DFT results

r²SCAN predicts that the indium phosphide InP (No. 216) (under uniaxial tension along [221], all other stress components relaxed) has a strain energy (at 1% tensile strain) of 0.8 meV/atom, a strain energy (at 2.5% tensile strain) of 5.1 meV/atom, a strain energy (at 5% tensile strain) of 19.6 meV/atom, a strain energy (at 7.5% tensile strain) of 42.4 meV/atom, a strain energy (at 10% tensile strain) of 72.4 meV/atom and a strain energy (at 12.5% tensile strain) of 108.1 meV/atom.